Calculated properties

Within r²SCAN ΔSCF on r²SCAN+rVV10 geometries, a Mo atom (in Cl4Mo; bonded to 4 Cl, and to 3 O of the surface) of the adsorbed product of the step MoCl5 → MoCl4* + Cl* on clean α-Al2O3(0001) slab (coverage 0.73 per nm²) (remark: its lab check passed, but had no case like this; its calibration, in a metal, may not carry over; the product may have lower forms; less sure, as electrons probably drifted into a level that the hole pulls down; about the mean of a spin-split line; functionals disagree widely; less sure for a transition metal in a compound) is found to have a binding energy Eb of the molybdenum 3d5/2 level with respect to the vacuum level of the surface without adsorbates (calibrated to one measured line) of 236.90 eV.
Within RPBE//rev-vdW-DF2, CHCC(a) → CCC(a) + H(a) on CoAl(110)-Al/Co (remark: the program warned about an electronic state) is found to have an activation energy from the adsorbed reactant of 0.69 eV.
Within r²SCAN molecular dynamics, one impact of a neutral 6.8 eV Xe atom on clean Pt(111) surface (incident at 30° from the normal, on a line that passes 0.68 Å from Pt at the top and 1.95 Å from Pt at the top, slab at 0 K, depths below the host's highest atom, negative above it) (remark: one trajectory, not a mean) is found to have a net potential-energy increase ΔEp after 132.2 fs of 2.52 eV, a net potential-energy increase ΔEp after 168.2 fs of 2.24 eV, a net potential-energy increase ΔEp after 204.2 fs of 2.80 eV, a net potential-energy increase ΔEp after 240.2 fs of 2.80 eV, a net potential-energy increase ΔEp after 276.2 fs of 2.41 eV and a net potential-energy increase ΔEp after 312.2 fs of 1.87 eV.
Within r²SCAN+rVV10, the reaction Si-F + NH3 → Si-NH2 + HF of one molecule with one Si-F bond in amorphous silicon oxyfluoride (SiOF) whose F atomic fraction is 7% (represented by Si36F8O68) (at one 1.58 Å bond picked for a low transition state, with the attacked Si bonded to F at 1.58, O at 1.60, O at 1.61 and O at 1.62 Å, and the leaving F to Si at 1.58 Å, the 1st of 2 such, with the molecule beside it, before it reacts) (remark: the glass is a bond-switching model) is found to have a q_Bader(attacked Si) of 3.27 e, a Bader charge on the leaving F atom of -0.86 e, a q_Bader(N of the molecule) of -1.32 e and a Bader charge of the transferred hydrogen of 0.45 e.
Within rev-vdW-DF2, the surface step CH3C(C)C(CH)(CH3)O* + O* → CH3C(C)C(C)(CH3)O* + OH* on the (0001) face of ruthenium (remark: not checked against measurements) is found to have a reaction energy E_rxn, non-interacting separate adsorbates of 0.34 eV.
Within r²SCAN + Landauer transport, the asymmetric 33.6° grain boundary (-2 -13 5)/(-3 -3 2) (Σ33) in bcc W (remark: this method missed its lab check) is found to have an AR of 1.36 fΩ m², a mean reflection coefficient for electrons arriving from the (-2 -13 5) grain of 54.2 %, a mean reflection coefficient for electrons arriving from the (-3 -3 2) grain of 52.9 % and a Landauer–Büttiker conductance per unit area of 0.3930 ×10¹⁵ S/m².
Within r²SCAN + a Boltzmann size-effect model, CuAu-type InMg ((100) top surface, current along [010], single crystal with fully diffuse surfaces) (remark: not checked against measurements; its bulk resistivity comes from a calculation that missed its lab check) is found to have a resistivity at 295 K for a film thickness of 5 nm of 9.24 micro-ohm cm, a resistivity at 295 K for a film thickness of 10 nm of 7.13 micro-ohm cm and a resistivity at 295 K for a film thickness of 20 nm of 6.04 micro-ohm cm.
the reaction Al(N(CH3)2)(Cp)* → Al(Cp)* + N(CH3)2* on Al-terminated Al3Ti(110) was studied in harmonic transition-state theory on r²SCAN+rVV10//rev-vdW-DF2 (remark: the same calculation in rev-vdW-DF2 missed its lab check on barriers), where its log10 k_fwd (s⁻¹) at 200 °C equals 3.3, its log10 k_fwd (s⁻¹) at 300 °C equals 5.1, its log10 k_fwd (s⁻¹) at 400 °C equals 6.4 and its lg(k_rev/s⁻¹) at 300 °C, site-normalised, unit coverages equals 5.9.
Within RPBE//rev-vdW-DF2, NH3(ads) on PhEt/Mo(110) (PhEt coverage 1.1 nm⁻²) (1.75 nm² cell, PhEt: ethylbenzene) (remark: the same calculation in rev-vdW-DF2 missed its lab check on clean surfaces) is found to have an adsorption energy E_ads (negative = bound) of -0.57 eV.
Within PBE0-D3(BJ)//ωB97X-D3(BJ), the gas-phase reaction SiCl3(CH2CH2CH3) + Si(O)(OSiH3)3 → SiCl3(CHCH2CH3) + Si(OH)(OSiH3)3 (second reactant: a molecular model of a non-bridging oxygen, which is an Si-O radical; surface modeled: silica) (remark: not checked against measurements) is found to have a Δ‡H at 298 K (doublet PES, referenced to separated reactants) of -36.0 kJ mol⁻¹.
A C atom (bonded to H, C and S; one of 2 alike) of intact adsorbed thiophene on hydroxyl-covered monoclinic HfO2(-111) with OH densities of 2.3 nm⁻² (terminal) and 2.3 nm⁻² (bridging) (coverage 0.76 per nm²) was studied in PBEsol ΔSCF on r²SCAN+rVV10 geometries (remark: its lab check passed, but had no case like this), where its binding energy Eb of the carbon 1s level with respect to the vacuum level of the surface without adsorbates (calibrated to one measured line) equals 290.09 eV.
octafluorocyclobutane adsorbed on amorphous InGaZnO4 with 6.9 OH per nm² (coverage 0.86 per nm², intact) was studied in r²SCAN+rVV10 (remark: not checked against measurements; one small patch, and a learned potential made the glass; the surface is metastable, as it has a lower form), where its adsorption energy (negative if bound) equals -0.58 eV.
Within rev-vdW-DF2 on r²SCAN+rVV10 geometries, Nb/1H-MoS2 free-standing monolayer with two adjacent top-face S monovacancies (one Nb atom) (remark: not checked against measurements; from below, a trap on the path costs more to leave) is found to have an out-of-plane diffusion barrier across the sheet from the top side, from the landing site of 3.57 eV and an energy barrier for penetration through the sheet from below, measured from the landing site of 0.17 eV.
Interstitial Ru (Ru_i) in 4H-SiC [No. 186] (4H polytype, charge +2, atom: Si with 4 C at 1.77 to 2.01 Å and 1 Ru at 2.16 Å, 2.2 Å from the defect) was studied in HSE06 ΔSCF on r²SCAN geometries (remark: such values missed their lab check; the frozen core may make Si's shifts 10 to 20% too large), where its Si 2p binding energy shift with respect to the corresponding site in the pristine bulk equals 1.47 eV and its Si 2p binding energy minus its site-averaged value in the defect-free lattice equals 1.49 eV.
the aqueous-phase scission of the Si-C linkage by HF in the SiF3-CH3 cluster representing a low-κ SiCOH dielectric (1 further explicit water, etchant at 1 mol/L, associative path) was studied in DLPNO-CCSD(T)/CBS//B3LYP-D4 plus ωB97M-V/SMD solvation (remark: this method missed its lab check; the change with temperature is unreliable), where its log₁₀(k_TST/s⁻¹) per bond (80 °C, [etchant] = 1 M) equals -11.7.
wurtzite ZnO with 50% Cd on the cation sublattice (stress-free, one quasi-random Zn24Cd24O48 cell) was studied in HSE06 (remark: this method missed its lab check), where its calculated energy band gap (counting any defect levels) equals 1.60 eV.
S in place of one Cu atom 1.2 Å below the Cu(110) surface (S relaxes off the site) was studied in BEEF-vdW on rescaled rev-vdW-DF2 geometries (remark: the same calculation in rev-vdW-DF2 missed its lab check on pure metals), where its substitution energy ΔE_sub (S reservoir: H2S gas minus H2, Cu reservoir: solid Cu) equals -0.97 eV and its segregation energy relative to the equivalent site 3.7 Å below the surface (negative if this site is favored) equals -1.73 eV.
Within harmonic transition-state theory on RPBE//rev-vdW-DF2, the surface reaction AlH(CH2CHCH2)_ads → AlH_ads + CH2CHCH2_ads at the Al/Ir-terminated (110) surface of IrAl is found to have a log10 k_fwd (s⁻¹) at 200 °C of 6.7, a log10 k_fwd (s⁻¹) at 300 °C of 7.8, a log10 k_fwd (s⁻¹) at 400 °C of 8.5 and a lg(k_rev/s⁻¹) at 300 °C, site-normalised, unit coverages of 5.1.
An In atom (bonded to 5 O; 2.65 Å from the defect) at interstitial H (charge +1; as a hydroxyl; nearest metals In at 2.6 Å, In at 2.7 Å, In at 2.7 Å, Zn at 2.8 Å and Ga at 3.2 Å) in amorphous mixed oxide of indium, gallium and zinc in the atomic proportions 2:1:1 was studied in HSE06 on r²SCAN geometries (remark: such values missed their lab check, which had only other elements; a learned potential made the glass), where its ¹¹⁵In NQCC (C_Q) equals -109 MHz.
Within transition-state theory on rev-vdW-DF2 with r²SCAN+rVV10's prefactor, an individual Cu atom on an uncovered TiN(100) substrate (remark: the same calculation in r2SCAN+rVV10 missed its lab check on barriers; the program warned about an electronic state; only a scale, as the barrier is under 3 kT) is found to have a jump rate per path along the easiest diffusion direction at 25 °C of 1.1e+12 s⁻¹, a jump rate per path along the easiest diffusion direction at 100 °C of 1.2e+12 s⁻¹, a jump rate per path along the easiest diffusion direction at 250 °C of 1.4e+12 s⁻¹ and a jump rate per path along the easiest diffusion direction at 400 °C of 1.5e+12 s⁻¹.
An O atom (bonded to 3 Ga at 1.82 to 2.00 Å) in amorphous In-Ga-Zn oxide (In:Ga:Zn = 1:2:1) (defect-free, quenched sample 3) was studied in LAK on r²SCAN geometries (remark: such values missed their lab check; a learned potential made the glass), where its NQCC C_Q for ¹⁷O equals 5.15 MHz.
Within rev-vdW-DF2, SiClF2 adsorbed on Si-terminated ZrSi2(021) (axes c < a < b) is found to have a shortest bond from adsorbate Si to surface Si of 2.30 Å, a shortest Cl–Zr bond length between adsorbate and surface of 2.98 Å, an adsorbate F–Si bond length of 1.60 Å and an adsorbate Si–Cl bond length of 2.10 Å.
an isolated pair of neutral Si and Sr atoms (lowest electronic state found, classical scattering by the repulsive part of the potential, by centre-of-mass energy) was studied in scalar-relativistic r²SCAN (remark: not checked against measurements), where its σMT(E = 100 eV) equals 3.98 Å², its σMT(E = 300 eV) equals 2.25 Å², its σMT(E = 1000 eV) equals 1.07 Å² and its σMT(E = 3000 eV) equals 0.498 Å².
Pt(CH3)2 + CH3OH → PtH(CH3O)(CH3)2 (gas phase, oxidative addition) was studied in ωB97X-D3(BJ), where its ΔS of reaction at 1 bar and 298 K equals -157.0 J/(mol K) and its zero-point vibrational energy contribution to the heat of reaction equals 2.3 kJ mol⁻¹.